DFT results

amorphous oxide with a metal composition of In:Ga:Zn = 4:1:1, Ga atom (bonded to 4 O; 2.48 Å from the defect) at interstitial H (charge -1; as a hydroxyl; nearest metals Ga at 2.5 Å, Ga at 2.5 Å, In at 2.6 Å, In at 2.7 Å and In at 2.8 Å)
functional: HSE06 on r2SCAN geometries
remark: such values missed their lab check; a learned potential made the glass; the structure isn't a minimum in HSE06; metals trap two of the electrons, and in HSE06 such forms are almost never as stable as charge +1
⁷¹Ga quadrupole coupling C_Q (eQV_zz/h): 25.0 MHz

bare zinc-blende ZnS(110), surface Zn atom (bonded to 3 S, and to O of the adsorbate; 0.3 Å below the adsorbate-free surface's top heavy atom; one of 2 alike) beside intact adsorbed MoO2Cl2, coverage 0.82 per nm²
functional: PBEsol ΔSCF on r2SCAN+rVV10 geometries
remark: its lab check passed, but had no case like this
Zn 2p3/2 BE shift from the substrate signal: -0.13 eV

bare C54-phase TiSi2(001), Cl atom (bonded to Ti of the surface; one of 2 alike) of reacted SnCl4 (split into Cl2Sn (on Si and Ti) and 2 × Cl (on Ti)), surface concentration Γ = 0.64 nm⁻²
functional: r2SCAN on r2SCAN+rVV10 geometries
remark: the thin slab distorts; the surface is metastable, as it has a lower form; other products may be lower
ground-state QTAIM charge of Cl: -0.62 e
q_Bader(Cl) with the core hole (hole charge included): 0.00 e
Bader electrons gained by the adsorbate upon core-hole creation (overestimates the charge transfer): 0.51

loss of H⁺ from the neutral complex [Mg(C6H6O7)(H2O)3] to give [Mg(C6H5O7)(H2O)3]⁻ in water, ligand, in any protonation state: citrate
functional: r2SCAN-D4/SMD//B3LYP-D4 with no outer waters and a literature proton hydration energy
remark: the same calculation in ωB97M-V/SMD missed its lab check; the method's mean absolute error on like measurements is 4.0 log units
−log Ka at 25 °C: 5.1

gaseous ScCp2H, name: bis(cyclopentadienyl)hydridoscandium
functional: ωB97X-D3(BJ)
zero-point energy correction: 4.776 eV

gaseous Ni(CH3)2
functional: PBE0-D3(BJ)//ωB97X-D3(BJ)
remark: a ground state's spin is unsure
ΔEST (singlet minus triplet): 6.0 kJ mol⁻¹

body-centered cubic tantalum, diffusion of the Ti_Ta-V_Ta complex, path: the lowest for long-range travel
functional: r²SCAN
remark: a rival form or path lies close; the same calculation in PBEsol missed its lab check
lowest principal value of the elastic dipole difference, saddle point minus orientation-averaged ground state (positive = expansive): -3.3 eV
intermediate principal value of the saddle-point elastic dipole tensor relative to the orientation-averaged ground state (positive = expansive): 0.8 eV
largest principal value of the saddle-point elastic dipole tensor relative to the orientationally averaged ground-state dipole tensor (positive for lattice expansion): 1.3 eV

Si0.5Ge0.5(100)-2×1:H (one per dimer atom) + O (3.3 per nm²), recoil ejection of SiO from the surface, outward-normal kick to the whole SiO group incl. shared ligands, 3 Si-Ge and 1 O-Si bonds to the surface, Si 3.54 Å below the highest atom, 1.22 nm² cell, 0 K, one trajectory, 14.81 eV recoil
functional: r2SCAN molecular dynamics
maximum restoring force on SiO: 9.80 eV/Å
Δz(SiO) at peak force: 0.53 Å
polar emission angle of SiO on clearing the surface: 9 °
lateral kinetic energy of SiO as it clears the surface: 0.11 eV
kinetic part of the SiO rovibrational energy at escape: 0.64 eV
substrate kinetic energy as SiO escapes from the surface: 1.75 eV

α-cristobalite SiO2(101) with 4.9 single silanols per nm², band of the rock of CH3 bonded to N (the 2nd highest in wavenumber of 3 such; 2 modes per cell) at the reacting site after the step O-Mo(NMe2)3* → O-MoH(NMe2)2* + MeN=CH2 (earlier: Mo(NMe2)4 binds at O-H and loses NMe2 as HNMe2), 1.6 nm² cell
functional: PBEsol
remark: not checked against measurements; the product may have lower forms; rough, from few k-points
integrated IR absorption intensity per cell, summed over both in-plane polarisations: 3.1 km/mol

cubic gallium phosphide (F-43m), struck P lattice atom, PKA coordinated by 4 Ga, 144-atom supercell, 0 K, recoil direction [-0.2 -1 -0.57], 29° from the direction to a bonded neighbor, impact parameter 1.1 Å with the Ga atom 2.1 Å ahead
functional: r2SCAN molecular dynamics
highest kinetic energy reached by any atom except the primary knock-on atom after a recoil of 6.91 eV: 2.0 eV
highest kinetic energy reached by any atom except the primary knock-on atom after a recoil of 9.95 eV: 2.9 eV
highest kinetic energy reached by any atom except the primary knock-on atom after a recoil of 11.9 eV: 3.4 eV
highest kinetic energy reached by any atom except the primary knock-on atom after a recoil of 14.3 eV: 3.9 eV
highest kinetic energy reached by any atom except the primary knock-on atom after a recoil of 17.2 eV: 4.6 eV
highest kinetic energy reached by any atom except the primary knock-on atom after a recoil of 24.8 eV: 6.1 eV

bixbyite indium oxide (Ia-3), technetium dopant on an indium site (TcIn), charge +3, spin 1/2, on the In site with 6 O at a mean 2.19 Å, about C2 symmetry, nucleus: Tc with 6 O at 1.78 to 2.18 Å, part of the defect and with the most spin
functional: HSE06
remark: transition-metal guests' couplings missed their lab check; the orbital term is left out, and may be large
technetium-99 anisotropic hyperfine coupling b (A∥ = a + 2b): -136 MHz

amorphous oxide with a metal composition of In:Ga:Zn = 3:2:1, O atom (bonded to 2 In and 1 Ga; 3.59 Å from the defect) at an O vacancy holding one H (charge -1; as H on metal; the missing O was bonded to 2 In and 2 Ga; nearest metals Ga at 1.6 Å, In at 2.1 Å, Ga at 2.2 Å, In at 2.8 Å and Zn at 3.4 Å)
functional: HSE06 on r2SCAN geometries
remark: such values missed their lab check; a learned potential made the glass; it may ionize in a larger cell; metals trap two of the electrons, and in HSE06 such forms are almost never as stable as charge +1
electric quadrupole coupling constant C_Q of the O-17 nucleus: 5.11 MHz

orthorhombic iridium monosilicide (Pnma), freestanding 1.26 nm thick membrane with (001) surface orientation, made, 16 atomic layers thick, terminated on each side by Si 0.89 Å above the next Ir plane before relaxation, current in the [010] direction at 300 K
functional: PBEsol + non-self-consistent spin-orbit coupling on rescaled r2SCAN geometries
remark: not checked against measurements
ballistic-limit G/W (chemical potential shift Δμ = -0.2 eV): 9.12 G₀/nm
ballistic-limit G/W (chemical potential shift Δμ = -0.1 eV): 9.81 G₀/nm
ballistic-limit G/W (chemical potential shift Δμ = +0.1 eV): 11.7 G₀/nm
ballistic-limit G/W (chemical potential shift Δμ = +0.2 eV): 11.5 G₀/nm

amorphous In-Ga-O with In:Ga = 2:1, O atom (neighbours In at 2.00 Å (which has 5 O), In at 2.09 Å (5 O), In at 2.13 Å (6 O)), defect-free quenched configuration #7, spectral broadening 1 eV, measured ZnO peak used as the energy calibration standard
functional: LAK with a full core hole on r2SCAN geometries
remark: such values missed their lab check; a learned potential made the glass
rising-edge energy at 0.25 Mb in the O K-edge absorption spectrum: 531.44 eV
center of gravity of the O K-edge absorption from 528 to 548 eV: 538.45 eV
O K-edge NEXAFS peak position (1st of 2): 533.3 eV
energy of the 2nd of 2 peaks in the O K-edge XANES: 537.9 eV

aqueous-phase reaction between HF and Si(OH)3(SbH2) forming SiF(OH)3 and SbH3, 1 M undissociated species in pure water, implicit solvent only
functional: PBE0-D3(BJ)/SMD//B3LYP-D4
remark: checked against only a few measurements; the continuum hydrates HF too weakly
ΔG at 25 °C: -114.1 kJ mol⁻¹

a-Si3N4 with 4.3 NH2/nm² and 4.3 NH/nm², etch step (*N)3Si(NH2) + HF(g) + HF(g) → (*N)3SiF + HF(g) + NH3(g) (HF replacing NH2, with a second HF as the proton's relay), Si center with Si-N distances of 1.72, 1.75, 1.77 and 1.77 Å before reaction, 1.72 Å bond cleaved, 1.16 nm² simulation cell
functional: RPBE//r2SCAN+rVV10
remark: not checked against measurements; its edge-sharing tetrahedra may be unusually reactive; one patch of a glass that a learned potential made; one site of one small amorphous model; the surface is metastable, as it has a lower form
reaction energy ΔEr (free reactants → free products): -1.18 eV
energy change on forming the adsorbed products from the separated reactants: -1.53 eV
energy change on desorption of both gaseous product molecules: 0.35 eV